{"formula": "gas-phase reaction FeCpH(CO)2 → FeH(CO)2 + Cp", "xc": "PBE0-D3(BJ)", "d_min(Fe-C) to the leaving ligand in the reactant [angstrom]": 2.082, "upper end of the range of Fe–C distances to the leaving ligand in the optimized reactant structure [angstrom]": 2.091, "total Wiberg-Mayer bond index to the leaving ligand": 1.22, "net Bader charge on the leaving group in the reactant [e]": -0.21, "vertical electronic dissociation energy (unrelaxed fragments) [kJ/mol]": 549}
{"formula": "gas-phase reaction Fe(vtms)(CO)4 → Fe(CO)4 + SiMe3(vinyl)", "case": "vtms: vinyltrimethylsilane", "xc": "PBE0-D3(BJ)", "d_min(Fe-C) to the leaving ligand in the reactant [angstrom]": 2.091, "upper end of the range of Fe–C distances to the leaving ligand in the optimized reactant structure [angstrom]": 2.121, "total Wiberg-Mayer bond index to the leaving ligand": 0.77, "net Bader charge on the leaving group in the reactant [e]": -0.14, "vertical electronic dissociation energy (unrelaxed fragments) [kJ/mol]": 228}